Computed values

According to PBEsol, a neutral Al-on-As antisite in Al2PAs [R3m] (under +1.2% of biaxial strain in the (0001) plane ({111} on the underlying cubic axes), 28-atom cell, from the pure elements) has a formation enthalpy of 3.94 eV. At the PBEsol level, a Li_i[0] center in Hf3ZrO8 [Pmm2] (calculated in a cell of 24 atoms) shows a max. displacement of host atoms of 0.205 Å. At the PBE level, the (100) surface plane of Ga2Al3AsSb4 [Imm2] (4.3 Å thick film) shows an electron affinity χ of 4.16 eV. According to PBEsol, Al5AsSb4 [Cm] has a cell volume per atom of 27.9 Å³ per atom. At the LDA level, Re3MoO12 [P4/mmm] shows a DOS within ~0.4 eV of EF of 0.203 states/eV per atom. According to PET-OMat-S (machine-learned potential), Hf2Nb4B5 [C2] has a bulk elastic modulus of 187 GPa. At the PBE level, the (11-20) surface of CoNiSi4 [R-3m] (3.8 Å film) shows a surface energy σ of 1.45 J/m². At the PBEsol level, a Bi_Hf center in Ba3ZrHf2O9 [P4/mmm] (1 in every 4 substituted) (remark: doubtful) shows a substitution energy of 8.30 eV. According to PBEsol, the (100) surface plane of TaVO5 [Pmn2_1] (7.5 Å thick film) has an electron affinity χ of 5.07 eV. At the optB88-vdW level, a Mo_i[0] center in TaMo3S6Se2 [Pm] (calculated in a cell of 24 atoms) (remark: doubtful: the cells may differ in a second way, such as a distortion that only some of them made, so their differences needn't come from the stated change) shows a DOS within ~0.4 eV of EF of 0.250 states/eV per atom. According to PBE, a Bi_Si center (next to 3 Co and 6 Ti) in TiCoSi [P31m] (1 in every 9 substituted) has a cell length a of 6.130 Å, a c lattice constant of 3.728 Å, an average distance from the dopant site to its 9 nearest neighbors of 2.707 Å and a relative change in mean atomic volume of 3.953 %. According to PBE, R-Nb2O5 has a cell length a of 12.98 Å, a b lattice parameter of 3.842 Å, a c lattice constant of 4.016 Å, a ρ of 4.409 g/cc, a ⟨dNN⟩ of 1.863 Å and a ∠(a, c) of the conventional cell of 90.64 °. When Nb2O5 (phase not stated) is measured, the density is 4.47 g/cm³ (theoretical (fully dense)). At the PBEsol level, Hg2PBr [R3m] shows a DOS within ~0.2 eV of EF of 0.132 states/eV per atom. At the PBEsol level, the (100) surface plane of Fe2GaN [P2_1] (12.2 Å thick film) shows a DOS within ~0.2 eV of EF of 0.738 states/eV per atom, a spin polarization P close to the Fermi level of -43.55 % and a largest single-site spin moment (m_max) of 2.153 Bohr magnetons. According to PBE+D3(BJ), a Ga_Si center (4-fold site) in γ-Si3N4 [Fd-3m] (1 in every 12 substituted) (remark: doubtful: it includes the strain energy of another functional's geometry) has a substitution energy of 3.33 eV. At the PET-OMAD-S+D3(BJ) (machine-learned potential) level, a sheet of SnGeBi4Te8 [Cm] (1 layer) shows a cleavage energy Ecl of 0.77 J/m².